## GaInPSb (space group Cm)
DFT (PBEsol) results
calculated ε(lowest unoccupied) − ε(highest occupied): 0.000 eV

## Mg2C3 (space group C2/m), W substituting for Mg, 1 in 16
PBEsol0 results
remark: doubtful: the moment doesn't fit the electron count, so bands are partly filled on this k-mesh
calculated ε(lowest unoccupied) − ε(highest occupied): 0.000 eV
net spin magnetic moment per cell: 1.75 μ_B
largest on-site spin moment: 0.860 μ_B

## TaNbO5 (space group Cc), neutral Nb vacancy, 28-atom cell
DFT (PBEsol) results
calculated ε(lowest unoccupied) − ε(highest occupied): 0.529 eV

## GaAl5N5P (space group R3), O substituting for N (site 2 of 3), 1 in 10
r2SCAN0 results
calculated ε(lowest unoccupied) − ε(highest occupied): 2.353 eV
net spin magnetic moment per cell: 1 μ_B
largest on-site spin moment: 0.300 μ_B

## Sn3PbSe4 (space group Cmmm), neutral Pb_Sn (site 1 of 2), supercell of 32 atoms
HSE06 hybrid DFT results
calculated ε(lowest unoccupied) − ε(highest occupied): 0.067 eV

## Al2In2AsSb3 (space group Pm), neutral V_In (next to 4 Sb), supercell of 32 atoms
HSE06 hybrid DFT results
calculated ε(lowest unoccupied) − ε(highest occupied): 0.000 eV
net spin magnetic moment per cell: 1 μ_B
largest on-site spin moment: 0.332 μ_B

## Zn7MgS5Se3 (space group Cm), As_S (site 3 of 5), site fraction 1/10
DFT (PBEsol) results
calculated ε(lowest unoccupied) − ε(highest occupied): 0.000 eV

## SnZn2SiN4 (space group I-4), neutral Sn_Zn (site 1 of 2), supercell of 40 atoms
CAM-B3LYP results
calculated ε(lowest unoccupied) − ε(highest occupied): 2.986 eV

## BiTaNa2O6 (space group R3), Pb_Na (site 2 of 2), site fraction 1/8
HSE06 hybrid DFT results
calculated ε(lowest unoccupied) − ε(highest occupied): 0.000 eV

## BeK4As2 (space group R-3m), neutral V_Be, supercell of 49 atoms
DD-RSH-CAM results
calculated ε(lowest unoccupied) − ε(highest occupied): 1.599 eV

## VSc2O5 (space group I-4), Al_V (4-fold site), site fraction 1/5
HSE06 hybrid DFT results
calculated ε(lowest unoccupied) − ε(highest occupied): 0.232 eV
net spin magnetic moment per cell: 3 μ_B
largest on-site spin moment: 0.648 μ_B

## B3P2Sb (space group P3m1), Te_P (site 4 of 4), site fraction 1/16
r2SCAN meta-GGA results
calculated ε(lowest unoccupied) − ε(highest occupied): 0.000 eV

## Al4Ga3N7 (space group R3m), P_N (site 7 of 7), with 14.3% phosphorus
HSE06 hybrid DFT results
calculated ε(lowest unoccupied) − ε(highest occupied): 0.000 eV

## SiWO5 (space group C2/c), Ga substituting for Si, 1 in 4
HISS results
calculated ε(lowest unoccupied) − ε(highest occupied): 4.306 eV
net spin magnetic moment per cell: 1 μ_B
largest on-site spin moment: 0.875 μ_B

## AlCoMn2 (space group F-43m), Pd_Co, site fraction 1/8
MS0 results
calculated ε(lowest unoccupied) − ε(highest occupied): 0.000 eV

## K3H2GeNO3 (space group P-1), neutral H vacancy (site 2 of 2), 40-atom cell
DFT-LDA results
calculated ε(lowest unoccupied) − ε(highest occupied): 0.628 eV

## Zr3PTe14 (space group P1), far configuration
r2SCAN+D3(BJ) results
calculated ε(lowest unoccupied) − ε(highest occupied): 0.000 eV

## RbSe (space group P31m), Bi_Se (site 2 of 2), site fraction 1/18
HSE06 hybrid DFT results
calculated ε(lowest unoccupied) − ε(highest occupied): 0.881 eV
net spin magnetic moment per cell: 1 μ_B
largest on-site spin moment: 0.348 μ_B

## Zn5Cd5S8Te2 (space group P1), Sb_Cd (site 5 of 5), site fraction 1/10
HSE06 hybrid DFT results
calculated ε(lowest unoccupied) − ε(highest occupied): 0.954 eV
net spin magnetic moment per cell: 1 μ_B
largest on-site spin moment: 0.316 μ_B

## Al4InBAs6 (space group P3m1), Ti_In, site fraction 1/4
PBE0-1/3 results
calculated ε(lowest unoccupied) − ε(highest occupied): 0.000 eV

## In7PAsSb5 (space group P1), neutral As_Sb (site 3 of 5), supercell of 28 atoms
HSE06 hybrid DFT results
calculated ε(lowest unoccupied) − ε(highest occupied): 0.100 eV

## Ga3InSe4 (space group Pmm2), I_Se (site 2 of 4), site fraction 1/16
rVV10 results
calculated ε(lowest unoccupied) − ε(highest occupied): 0.000 eV

## Tb2Ba3O5Cl2 (space group I4/mmm)
r2SCAN0 results
calculated ε(lowest unoccupied) − ε(highest occupied): 4.326 eV
largest on-site spin moment: 5.884 μ_B

## ilmenite cadmium metastannate, Au_Sn, site fraction 1/8
DD-RSH-CAM results
calculated ε(lowest unoccupied) − ε(highest occupied): 3.067 eV
net spin magnetic moment per cell: 1 μ_B
largest on-site spin moment: 0.376 μ_B

## Mg2TiO4 (space group Pbam), Bi substituting for Ti, 1 in 4
HSE06 hybrid DFT results
calculated ε(lowest unoccupied) − ε(highest occupied): 0.000 eV

## Ga2SbBi (space group P-4m2), neutral Sb_Bi, supercell of 32 atoms
r2SCAN+D3(BJ) results
calculated ε(lowest unoccupied) − ε(highest occupied): 0.000 eV

## CuTlSe (space group P4/nmm), neutral F_i, supercell of 24 atoms
DFT-LDA results
calculated ε(lowest unoccupied) − ε(highest occupied): 0.000 eV

## Ir2K3O6 (space group R-3)
DFT (PBEsol) results
calculated ε(lowest unoccupied) − ε(highest occupied): 0.038 eV

## Sn3Si5 (space group Fmm2), As_Si (site 3 of 3), site fraction 1/20
DFT-LDA results
calculated ε(lowest unoccupied) − ε(highest occupied): 0.000 eV

## CdNa2GeSe4 (space group I-4), neutral Na_Cd, supercell of 32 atoms
DSH results
calculated ε(lowest unoccupied) − ε(highest occupied): 0.000 eV
net spin magnetic moment per cell: 1 μ_B
largest on-site spin moment: 0.056 μ_B

## Li2CrCl4 (space group C2/c), K substituting for Li (6-fold site), 1 in 8
ωB97X results
remark: not the ground state
calculated ε(lowest unoccupied) − ε(highest occupied): 8.887 eV
net spin magnetic moment per cell: 16 μ_B
largest on-site spin moment: 3.693 μ_B

## Hg7STe6 (space group I-4m2), Li substituting for Hg (site 4 of 4), 1 in 14
DFT-LDA results
calculated ε(lowest unoccupied) − ε(highest occupied): 0.000 eV